compound & space group & system & theory & remark & result \\
\hline
non-crystalline In–Ga–Zn oxide with [In]:[Ga]:[Zn] = 1:2:1 & - & O atom (bonded to 2 Ga and 1 Zn; 3.09 Å from the defect) at an O vacancy (charge +2; the missing O was bonded to 1 In and 2 Zn; nearest metals Zn at 2.0 Å, In at 2.0 Å, Zn at 2.1 Å, Ga at 3.5 Å and In at 3.7 Å) & LAK on r2SCAN geometries & such values missed their lab check; a learned potential made the glass; includes a lasting rearrangement of the glass & ¹⁷O C_Q 5.80 MHz \\
indium gallium oxide (amorphous, 2 In per 1 Ga) & - & O atom (neighbours Ga at 1.97 Å (which has 4 O), Ga at 2.10 Å (5 O), In at 2.12 Å (6 O), In at 2.23 Å (7 O); 1.89 Å from the defect) at an O vacancy (charge +2; the missing O was bonded to 2 In and 1 Ga; nearest metals Ga at 2.0 Å, In at 2.3 Å, In at 2.5 Å, Ga at 2.7 Å and In at 3.0 Å), broadened by 1 eV, energy scale aligned to the experimental peak of ZnO & r2SCAN with half a core hole & not checked against measurements; a learned potential made the glass & O K-edge absorption cross section at the 1st of 2 peaks 1.26 Mb; σ$_{abs}$ at O K-edge peak 2 of 2 0.86 Mb \\
B diffusion along the coincidence interface of Ru(0001) with β-Si3N4(0001) & - & 25:3 coincidence cell, rotation angle 30°, Si$_{3}$N$_{4}$ strained by 2.6% and 2.6% & r2SCAN & this method missed its lab check; an idealized interface & E$_{a}$ along [2$\bar{1}$$\bar{1}$0], with any defect formation energy included 1.91 eV; E$_{a}$ along [01$\bar{1}$0], with any defect formation energy included 1.91 eV; minimum activation energy over directions, referenced to bulk diffusion 0.16 eV; activation energy of the triple product sδD_gb minus that of bulk diffusion (easiest direction) -1.69 eV \\
HZO & #7 & N$_{O}$–Y$_{Hf}$, atomically ordered alloy, global-minimum geometry for each charge state q & r2SCAN & its two charges lie on unlike sites or axes; not checked against measurements & E(3+/2+) - E$_{VBM}$ 0.65 eV; shift per unit pressure of the (+3/+2) defect level measured from the valence band edge, E$_{T}$ − E$_{V}$ -16 meV/GPa; pressure coefficient of the energy separation from the (+3/+2) level up to the CBM 29 meV/GPa \\
CNTi$_{2}$ & #141 & Zr$_{Ti}$, alloy with an ordered atomic arrangement & RPBE on r2SCAN geometries & not checked against measurements & solution energy of Zr relative to bulk Zr and bulk Ti 0.47 eV \\
amorphous Si$_{3}$N$_{4}$ with 4.3 NH$_{2}$/nm² and 4.3 NH/nm² & - & band of the rock of CH3 bonded to N (the 4th highest in wavenumber of 4 such; 5 modes per cell) at the reacting site after the step N-H* + Hf(NMe2)4 → N-Hf(NMe2)3* + HNMe2, slab model with a cell area of 1.2 nm² & PBEsol & not checked against measurements; one small patch, and a learned potential made the glass; the product may have lower forms & out-of-plane IR intensity per cell 20 km/mol \\
InGaZnO$_{4}$ (amorphous) & - & reaction Ga-O + CH3OH → Ga-OCH3 + H-O of one molecule with one Ga-O bond, one reaction site chosen for a low transition state: 1.91 Å bond, attacked Ga 5-fold coordinated by O, leaving O linked to 2 Ga and 1 In, making angles of 104° and 105° with the bond & PBE0-D3(BJ) on r2SCAN+rVV10 geometries & the same calculation in r2SCAN+rVV10 missed its lab check on reaction energies; a learned potential made the glass; other bonds change too; the search is unsure in glasses with a metal & ΔE$_{rxn}$ (vs. free molecule + empty glass, negative = favourable) 0.61 eV \\
indium gallium oxide (amorphous, 1 In per 5 Ga) & - & In atom (bonded to 6 O; 3.71 Å from the defect) at interstitial H (charge -1; as H on metal; nearest metals Ga at 1.6 Å, Ga at 1.9 Å, Ga at 2.6 Å, Ga at 2.9 Å and Ga at 3.0 Å) & HSE06 on r2SCAN geometries & such values missed their lab check, which had only other elements; a learned potential made the glass; usually not the lowest form at this charge; the sign means little, as η is near 1 & quadrupole coupling constant C_Q of ¹¹⁵In -282 MHz \\
dried amorphous SiO2, with strained, exposed Si and 1.4 free OH per nm² & - & O atom (bonded to C; one of 2 alike) of intact adsorbed CoCp(CO)2, coverage 0.69 per nm² & r2SCAN on r2SCAN+rVV10 geometries & one small patch, and a learned potential made the glass; the surface is metastable, as it has a lower form; at best metastable, as a reacted form is lower & Q$_{Bader}$ of O (ground state) -1.13 e; Q$_{Bader}$ of O (final state, incl. core-hole charge) -0.67 e; increase in the adsorbate's Bader electron population with the core hole (an overestimate of the charge transfer) 0.17 \\
B diffusion along the coincidence interface of Rh(111) with TiN(001) & - & 16:11 coincidence cell, rotation angle 4.3°, TiN strained by 2.4% and -0.8% & r2SCAN & this method missed its lab check; an idealized interface & substitutional boron energy relative to the most stable boron state there 1.22 eV; energy of interstitial B above the most favourable B configuration there 0.00 eV \\
a-ZrO$_{2}$/a-SiO$_{2}$ interface with a nearby oxygen vacancy & - & 0.3 angstroms inside the ZrO$_{2}$ (amorphous) from interface 1 & r2SCAN & one site in one model; a metastable level in HSE06; the same calculation in HSE06 missed its lab check & (+1/0) charge transition level above the a-ZrO$_{2}$ VBM 1.79 eV \\
adsorbate-free amorphous HfO$_{2}$ & - & etch step SF6(g) → F (on 1 Hf) + SF5 (on 1 Hf and 1 O) (SF6 breaking its S-F bond), in-plane supercell area: 1.19 nm2 & r2SCAN+rVV10 & not checked against measurements; one patch of a glass that a learned potential made & energy of adsorption before the reaction step (negative if bound) -0.57 eV; energy of reaction, separated reactants to product -2.06 eV; energy of reaction ΔE$_{r}$ for the same dissociation to the most energetically favorable product found (referenced to separated reactants, bonding not necessarily as written) -2.31 eV \\
non-crystalline In–Ga–Zn oxide with [In]:[Ga]:[Zn] = 1:3:6 & - & O atom (bonded to 1 In, 1 Ga and 1 Zn; 2.86 Å from the defect) at an O vacancy with one H 3.6 Å away (charge -1; as H on metal; the missing O was bonded to 4 Zn; the metals nearest to the vacant site are Zn at 1.6 Å, In at 1.6 Å, Zn at 1.9 Å, Zn at 3.3 Å and Zn at 3.5 Å) & r2SCAN & not checked against measurements; a learned potential made the glass; metals trap two of the electrons, and in HSE06 such forms are almost never as stable as charge +1; without the cell's charged background, about 0.2 eV higher per unit of positive charge; with the core hole its sign may differ & initial-state ΔBE(O 1s) vs. the O mean in the defect-free film -0.24 eV; change in the atom's initial-state O 1s binding energy on introducing the defect 0.11 eV \\
Mo3Si & Pm-3n & interstitial Mn & r2SCAN & - & Mn Bader charge -0.37 e; local magnetic moment on Mn 0 μ_B; relaxation volume ΔV$_{rel}$ 17.3 Å3; minimum Mn-Mo distance 2.18 Å; minimum Mn-Si distance 2.27 Å \\
Cl at the CSL interface of Ru(0001) with two graphene layers & - & one solute atom in 0.82 nm², cells matched 13:16 at the surfaces, in-plane twist 13.9°, graphene strains -1% and -1% & r2SCAN+rVV10 & not checked against measurements; an idealized interface, with no sites tried inside the graphene & ΔE$_{seg}$ (free surface) for a solute moving from a bulk Ru substitutional site onto the Ru fracture surface, negative if bound -6.47 eV \\
reaction BH$_{3}$* + I* → BH$_{2}$* + HI* on Mo(110) precovered with 6.2 I per nm² & - & periodic surface cell of 1.12 square nanometres & r2SCAN+rVV10//rev-vdW-DF2 & not checked against measurements & reaction energy with each species adsorbed separately 1.88 eV \\